{"formula": "Mo", "case": "[001] axis strained by +2.4%, remaining dimensions unchanged", "xc": "r²SCAN+rVV10", "remark": "doubtful", "strain energy per atom [meV atom⁻¹]": 13.69}